First-principles data

Mo on Ta's site in amorphous Ru50Ta50 (mean over sites) was studied in RPBE on r²SCAN geometries (remark: not checked against measurements; a learned potential made the glass; only 2 sites gave a value), where its substitutional formation energy referenced to bulk Mo and bulk Ta equals 0.50 eV.